Simulation summary

| formula | space group | method | remark | result | observed |
|---|---|---|---|---|---|
| MnCu4In | P63mc | r²SCAN | - | net magnetic moment 0.71 μB per atom | - |
| Au2 In1 Th2 | P4/mbm | r²SCAN | - | volume 25.7 Å³ per atom | - |
| Bi2 Pb4 S7 | R-3m | G0W0@r²SCAN (with r²SCAN's spin-orbit coupling added) | - | calculated least direct gap by G0W0 with spin-orbit coupling 0.65 eV; calculated excess of the least direct gap over the band gap by G0W0 with spin-orbit coupling 0.00 eV | - |
| orthorhombic SrCeO3 | - | r²SCAN | - | net magnetic moment 0.00 μB per atom | - |
| GdNi4B | P6/mmm | r²SCAN | - | density 9.09 g/cm³; energy above competing phases -22 meV/atom; cohesive energy 5.24 eV/atom; states at Fermi level 0.36 per eV per atom | - |
| CdAlSbSe | R3m | HSE06 | - | calculated least direct gap 1.26 eV; calculated band gap with spin-orbit coupling 1.05 eV | - |
| C1 Zr2(01-13) slab | P-3m1 | r²SCAN | - | work function 3.31 eV | - |
| S4 Sc6 Si1 | Cmcm | r²SCAN | - | bulk modulus 97 GPa | - |
| C2 Ge1 Ti3(10-10) slab | P6_3/mmc | r²SCAN | on (10−10), next to C and Ti | barrier to splitting adsorbed H2 in r2SCAN 0.56 eV; barrier to splitting gaseous H2 in r2SCAN 0.375 eV; energy of H2's fragments side by side in r2SCAN 0.23 eV; transition-state energy for splitting H2 in r2SCAN 0.38 eV | - |
| Nd2 S2 Te1 | P-3m1 | r²SCAN+rVV10 | 4f levels left out | calculated band gap 1.86 eV | - |
| Th3P4-type U3As4 | I-43d | r²SCAN+rVV10 | - | volume 22.4 Å³ per atom | - |
| Tl2O3 | P21/m | r²SCAN | - | density 11.03 g/cm³; cohesive energy 3.23 eV/atom; states at Fermi level 0.087 per eV per atom | Tl2O3 (Ia-3): density 10.11 g/cm³, cohesive energy 3.12 eV per atom (heats of formation) |
| O4 Y2 | C2/m | HSE06 | without LO-TO splitting | highest zone-center phonon frequency 989 cm⁻¹ | - |
| Mn1 O32 S7 Te8 | P1 | r²SCAN | - | formation energy -1.09 eV per atom | - |
| Au31 In1 S16(0001) slab | R-3m | r²SCAN | perhaps lowered by a distortion | surface energy 0.47 J/m² | - |
| Au3 Ba1 In3 | Pmmn | r²SCAN | - | shear modulus 24 GPa; Young's modulus 66 GPa | - |